Interstitial Si in luzonite Ga3AlAs4 in P-43m (an ordered alloy) was studied in DD-RSH-CAM (remark: the guest may have taken a host atom's site), where its nearest-neighbour Si–As distance, charge state +4 equals 2.36 angstrom.